DFT results

Sc5Bi3S (P63/mcm), W_Bi, 16.7% W / r2SCAN+D3(BJ)-ATM / density of states within about 0.4 eV of the Fermi energy: 0.576 states/eV per atom
Ta2VFe3 (R-3m), neutral V-on-Fe antisite, 24-atom cell / r2SCAN+rVV10 (remark: doubtful) / density of states within about 0.4 eV of the Fermi energy: 0.805 states/eV per atom / spin polarization near the Fermi level: 19.46 % / net spin magnetic moment per cell: 19.89 μB / highest spin magnetic moment among all atomic sites: 2.307 μB
D022 NbAl3 (I4/mmm), As_Nb, 20% As / r²SCAN / density of states within about 0.4 eV of the Fermi energy: 0.225 states/eV per atom
CrP (P-6m2) / HSE / density of states within about 0.4 eV of the Fermi energy: 0.317 states/eV per atom
G-phase MnAl12, Au_Al, 8.33% Au / HSE / density of states within about 0.4 eV of the Fermi energy: 0.337 states/eV per atom
Ir2Cu3Al5 (C2/m), Al_Ir^×, 30-atom cell / LDA / density of states within about 0.4 eV of the Fermi energy: 0.275 states/eV per atom
ZrNb2MoS8 (P3m1) / LDA / density of states within about 0.4 eV of the Fermi energy: 0.490 states/eV per atom / highest spin magnetic moment among all atomic sites: 0.001 μB
Pt2Al (Fm-3m), Ir_Pt, 1 in 16 / SCAN+rVV10 / density of states within about 0.4 eV of the Fermi energy: 0.336 states/eV per atom
CoPd5 (R32), Ni_Co, 1 in 4 / HSE (remark: doubtful: the cell isn't fully relaxed) / density of states within about 0.4 eV of the Fermi energy: 0.655 states/eV per atom / spin polarization near the Fermi level: -55.27 % / net spin magnetic moment per cell: 13.88 μB / highest spin magnetic moment among all atomic sites: 2.664 μB
Co2NiGa3 (P4/mmm), Fe_Co, 1 in 8 / HSE / density of states within about 0.4 eV of the Fermi energy: 0.271 states/eV per atom
TaWC (P-3m1), Nb_Ta (site 2 of 2), 25% Nb / r2SCAN-L / density of states within about 0.4 eV of the Fermi energy: 0.362 states/eV per atom
Sc3NiIn2 (P4/mmm) / mBEEF / density of states within about 0.4 eV of the Fermi energy: 0.565 states/eV per atom / spin polarization near the Fermi level: 10.70 % / highest spin magnetic moment among all atomic sites: 0.404 μB
Ti2GaN MAX phase, W_Ga, 1 in 8 / GGA-PBEsol / density of states within about 0.4 eV of the Fermi energy: 0.463 states/eV per atom
PuH2 (Fm-3m), C_i^×, 24-atom cell / HISS (remark: not the ground state) / density of states within about 0.4 eV of the Fermi energy: 0.489 states/eV per atom / spin polarization near the Fermi level: 84.53 % / net spin magnetic moment per cell: 42.86 μB / highest spin magnetic moment among all atomic sites: 4.359 μB
Ni4MnFe3 (I4/mmm) / r2SCAN+rVV10 (remark: doubtful: it relaxed to a cell whose proportions differ from the given one's by over 8%) / density of states within about 0.4 eV of the Fermi energy: 0.666 states/eV per atom / spin polarization near the Fermi level: -58.95 % / largest normal-mode wavenumber at the simulation cell's Brillouin-zone center: 337.6 cm^-1 / highest spin magnetic moment among all atomic sites: 3.583 μB / orbital magnetic moment μL of the most magnetic species: 0.006 μB / mixing enthalpy with respect to P4/mmm NiFe and P4/mmm NiMn: 46.12 meV/atom
ZrTiSn2S8 (P2/m) / rVV10 / density of states within about 0.4 eV of the Fermi energy: 0.211 states/eV per atom
Sr2CuO3 (Immm), Gd_Sr, 1 in 10 / GGA-PBEsol / density of states within about 0.4 eV of the Fermi energy: 0.172 states/eV per atom / spin polarization near the Fermi level: -1.42 % / net spin magnetic moment per cell: 7.002 μB / highest spin magnetic moment among all atomic sites: 6.857 μB
ZrPd6Zn (P4/mmm), V_Pd^× (site 2 of 2), 32-atom cell / optB86b-vdW / density of states within about 0.4 eV of the Fermi energy: 0.595 states/eV per atom
Sc3InS (R-3m), Bi substituting for In, 1 in 7 / LDA / density of states within about 0.4 eV of the Fermi energy: 0.776 states/eV per atom
CrCo3 (Pm-3m) / GGA-PBEsol (remark: doubtful) / density of states within about 0.4 eV of the Fermi energy: 1.246 states/eV per atom
HfTiNi2Si8 (P1), V_Si^× (site 1 of 8), 36-atom cell / r²SCAN (remark: doubtful: a label or description may not fit the structure that was computed) / density of states within about 0.4 eV of the Fermi energy: 0.359 states/eV per atom
cubic perovskite BaNbO3 (Pm-3m) / WC / density of states within about 0.4 eV of the Fermi energy: 0.285 states/eV per atom
TaMo15Ga8C8 (P3m1) / HSE / density of states within about 0.4 eV of the Fermi energy: 0.442 states/eV per atom
TiPtS3Se (P3m1), P_S (site 3 of 3), 1 in 12 / rVV10 / density of states within about 0.4 eV of the Fermi energy: 0.233 states/eV per atom